DFT results

Pd3Cu2Au3 (Amm2) by DFT-r2SCAN (remark: doubtful) → alloy formation enthalpy from the Cmmm parent compounds Pd3Cu5 and Pd3Au5 -7.141 meV per atom